When a Si atom (bonded to 1 F at 1.59 Å, 1 O at 1.64 Å and 2 Si at 2.33 to 2.37 Å; bonded to the added F; 0.8 Å into the Si from the interface) at a regular Si-Si bond with added 2 F (charge 0; 1.1 Å into the amorphous SiO2 from the interface) in a stack of Si(001)–SiO2 interface is calculated with PBEsol ΔSCF on HSE06 geometries (remark: atoms' shifts narrowly missed their lab check; one small model of the interface; atoms move off their sites; the frozen core made Si's shifts 12% too large in test molecules), the Si 2p core-level shift relative to the same atom in the defect-free structure is 0.89 eV, the initial-state component of the Si 2p CLS vs. the same atom in the defect-free cell is 0.61 eV and the ΔE_B^final(Si 2p), screening term only, vs. the same atom without the defect is 0.28 eV.
We ran r2SCAN ΔSCF on the (Ti_Si–V_C) defect complex in 4H-SiC (4H polytype, charge +2, on the C site with 4 Si at 1.88 to 1.90 Å and the Si site with 4 C at 1.88 to 1.89 Å, atom: Si with 3 C at 1.84 to 1.86 Å, 2.0 Å from the defect) (remark: such values missed their lab check; the frozen core may make Si's shifts 10 to 20% too large) and found that its Si 2p core-level shift relative to the same site in the perfect crystal is 0.89 eV, its Si 2p binding energy minus its site-averaged value in the defect-free lattice is 0.91 eV, its initial-state contribution to the Si 2p core-level shift relative to the same site in the perfect crystal is 1.34 eV and its ΔE_B(Si 2p) due to final-state effects (vs. the same site in the pristine host) is -0.45 eV.
We ran r2SCAN ΔSCF on HSE06 geometries on a Si atom (bonded to 3 O at 1.60 to 1.62 Å and 1 N at 1.86 Å; 2.4 Å from the defect's centre; 2.6 Å into the amorphous SiO2 from the interface at the Si face (0001) of 4H-SiC) at interstitial H (charge +1; 1.4 Å into the amorphous SiO2 from the interface at the Si face (0001) of 4H-SiC) in a stack of SiO2 (nitrided) on SiC (4H polytype, polar planes) (remark: atoms' shifts narrowly missed their lab check; one small model of the interface; the frozen core made Si's shifts 12% too large in test molecules; includes this model's interface dipole) and found that its E_B(Si 2p) − ⟨E_B⟩(Si 2p inside defect-free 4H-SiC) is 3.37 eV.
We ran r2SCAN ΔSCF on HSE06 geometries on a Si atom (bonded to 2 O at 1.61 to 1.68 Å, 1 N at 1.80 Å and 1 Si at 2.48 Å; 1.4 Å from the defect's centre; 0.8 Å into the amorphous SiO2 from the interface) at an O vacancy (charge 0; 1.4 Å into the amorphous SiO2 from the interface) in a stack of SiO2/GaN(1-100) stack (remark: atoms' shifts narrowly missed their lab check; one small model of the interface; the frozen core made Si's shifts 12% too large in test molecules) and found that its Si 2p core-level shift relative to the same atom in the defect-free structure is -0.65 eV.
We ran r2SCAN ΔSCF on HSE06 geometries on a Si atom (bonded to 4 O at 1.61 to 1.63 Å; 2.3 Å from the defect's centre; 4.2 Å into the amorphous SiO2 from the interface) at an O vacancy (charge +2; 6.2 Å into the amorphous SiO2 from the interface) in a stack of monoclinic HfO2(001) on amorphous SiO2 (remark: atoms' shifts narrowly missed their lab check; one small model of the interface; includes a wider rearrangement of the stack; not converged with the cell's size; the frozen core made Si's shifts 12% too large in test molecules) and found that its Si 2p core-level shift with respect to the mean binding energy in the interior of a-SiO2 without the defect is 0.39 eV.
We ran PBEsol ΔSCF on HSE06 geometries on a Si atom (bonded to 1 H at 1.48 Å, 2 O at 1.62 to 1.64 Å and 1 Si at 2.30 Å; bonded to the added H; at the interface) at interstitial H (charge -1; 1.0 Å into the amorphous SiO2 from the interface) in a stack of SiO2 on Si0.5Ge0.5(001) strained to Si (remark: atoms' shifts narrowly missed their lab check; one small model of the interface; the alloy is an ordered stand-in; includes a wider rearrangement of the stack; atoms move off their sites; the frozen core made Si's shifts 12% too large in test molecules) and found that its Si 2p core-level shift relative to the same atom in the defect-free structure is -0.68 eV, its initial-state component of the Si 2p CLS vs. the same atom in the defect-free cell is -0.62 eV and its ΔE_B^final(Si 2p), screening term only, vs. the same atom without the defect is -0.06 eV.
When a Si atom (bonded to 3 O at 1.63 to 1.68 Å and 1 Si at 2.58 Å; 1.4 Å from the defect's centre; 2.0 Å into the amorphous SiO2 from the interface) at an O vacancy (charge 0; 3.1 Å into the amorphous SiO2 from the interface) in a stack of amorphous SiO2 with an amorphous Hf0.5Zr0.5O2 overlayer is calculated with PBEsol ΔSCF on HSE06 geometries (remark: atoms' shifts narrowly missed their lab check; one small model of the interface; the frozen core made Si's shifts 12% too large in test molecules), the Si 2p core-level shift with respect to the mean binding energy in the interior of a-SiO2 without the defect is -0.40 eV, the Si 2p ΔBE (initial-state part, ref. mean BE inside a-SiO2 without the defect) is 0.39 eV and the Si 2p final-state shift, referenced to the mean peak position in the interior of the pristine amorphous SiO2 is -0.79 eV.
When a Si atom (bonded to 1 F at 1.60 Å, 1 O at 1.65 Å and 2 Si at 2.31 to 2.33 Å; bonded to the added F; 0.8 Å into the Si from the interface) at a Si dangling bond (backed by two Si and one O) with added F (charge 0; 0.2 Å into the Si from the interface) in a stack of Si(001)–Al2O3 interface is calculated with HSE06 ΔSCF (remark: atoms' shifts narrowly missed their lab check; one small model of the interface; the frozen core made Si's shifts 12% too large in test molecules), the Si 2p CLS vs. the average BE inside defect-free Si is 1.84 eV.